MgO, B(Mg)–B(Mg), charge -1, C2v symmetry; HSE06 at r2SCAN's lattice; bond length B-O (the 2nd shortest at the defect) 1.441 Å; bond length B-O (the shortest at the defect) 1.439 Å